Calculated properties

Crystal; Method; Remark; Thermochemical reaction threshold ΔE(0 K) [eV]
the gas-phase dissociative electron attachment e⁻ + MnEt(CO)4 → Mn(CO)4⁻ + C2H5; r²SCAN-D4//ωB97X-D3(BJ); not checked against measurements; -0.02
gas-phase dissociative ionization e⁻ + GaH2(SMe) → GaH2 + SMe⁺ (rearranged) + 2 e⁻; ωB97M-V//ωB97X-D3(BJ); not checked against measurements; 11.38
gas-phase dissociative ionization e⁻ + Mg(OiPr)2 → Mg(OiPr)⁺ (rearranged) + OiPr + 2 e⁻; r²SCAN-D4//ωB97X-D3(BJ); not checked against measurements; 10.96
gas-phase dissociative electron attachment e⁻ + Al(EtCp)Me → Al(EtCp) + CH3⁻; CCSD(T)//ωB97X-D3(BJ); not checked against measurements; 0.96
gas-phase dissociative electron attachment e⁻ + YCp2(SH) → YCp(SH)⁻ + Cp; r²SCAN-D4//ωB97X-D3(BJ); not checked against measurements; 3.61
the gas-phase ion-pair formation e⁻ + Hf(NMe2)3(NSi2H6) → Hf(NMe2)3⁺ + NSi2H6⁻ + e⁻; PBE0-D3(BJ)//ωB97X-D3(BJ); not checked against measurements; 7.39
gas-phase dissociative electron attachment e⁻ + SeMe(NHtBu) → SeMe⁻ + NHtBu; PBE0-D3(BJ)//ωB97X-D3(BJ); not checked against measurements; 0.60
gas-phase dissociative ionization e⁻ + PMe2(NEtMe) → PMe2 + NEtMe⁺ (rearranged) + 2 e⁻; B2GP-PLYP-D3(BJ)//ωB97X-D3(BJ); not checked against measurements; 8.06
gas-phase ion-pair formation e⁻ + Mg(tBu)2 → Mg(tBu)⁻ + tBu⁺ + e⁻; PBE0-D3(BJ)//ωB97X-D3(BJ); not checked against measurements; 7.52
gas-phase dissociative ionization e⁻ + Al(OEt)3 → Al(OEt)2 + OEt⁺ (rearranged) + 2 e⁻; CCSD(T)//ωB97X-D3(BJ); not checked against measurements; 11.29
gas-phase dissociative electron attachment e⁻ + MgCp(OtBu) → Mg(OtBu) + Cp⁻; r²SCAN-D4//ωB97X-D3(BJ); not checked against measurements; 1.68
gas-phase dissociative ionization e⁻ + V(SMe)4 → V(SMe)3⁺ (rearranged) + SMe + 2 e⁻; r²SCAN-D4//ωB97X-D3(BJ); not checked against measurements; 9.82